Computed values

Calculations on BaSrHfZrO6 (space group F-43m, No. 216) with HSE06@PBE yield a computed smallest direct gap of 5.270 eV. Calculations on Cd2SeSO8 (space group Amm2, No. 38) with HSE06 yield a computed smallest direct gap of 4.470 eV. With PBEsol, we obtain for HfTi3O8 (space group P2/c, No. 13) (ordering with P2/c symmetry, 25% of pairs unlike) a density of 5.199 g/cm³, a mean distance to the nearest neighbour of 1.934 Å, a lattice constant a of 5.390 Å, a lattice constant b of 10.81 Å, a lattice constant c of 5.607 Å and a β of the conventional cell of 118.4 °. Calculations on Hf2ZrS2Se4 (space group Cm, No. 8) (pressure: 2 GPa) with r2SCAN+D3(BJ) yield a volume of 23.1 Å³ per atom. With PET-MAD-S 1.6 (machine-learned potential), we obtain for AuAlSe2 (space group P3m1) a volume of 25.4 Å³ per atom. With PBE, we obtain for SnGe5 (space group C2/m, No. 12) (biaxially strained by -1% in the (001) plane) a volume of 25.5 Å³ per atom. Calculations on ScAlN2 (space group P3m1, No. 156) with PBE (remark: without LO-TO splitting) yield a highest zone-center phonon frequency of 654 cm⁻¹. With PBE, we obtain for NiCoPt6 (space group P4mm) (remark: not the ground state; doubtful: it includes the strain energy of another functional's geometry) a formation energy of -0.05 eV per atom. Calculations on BaCaTi2O6 (space group P4mm, No. 99) (biaxially strained by -3% in the (001) plane) with PBE yield a strain normal to the (001) plane of 9.560 %. Calculations on CuIn2GeO6 (space group P-6m2, No. 187) with LDA yield a lattice constant a of 3.396 Å, a lattice constant c of 11.39 Å, a density of 6.741 g/cm³ and a mean distance to the nearest neighbour of 1.932 Å. With MACE-MPA-0 (machine-learned potential), we obtain for SrCaIr3O8 (space group R3m, No. 160) a formation energy of -1.60 eV per atom. Calculations on Hg2STe (space group P3m1, No. 156) (+1% axial strain in the [0001] direction) with PET-OMat-S (machine-learned potential) (remark: without LO-TO splitting) yield a highest zone-center phonon frequency of 220 cm⁻¹.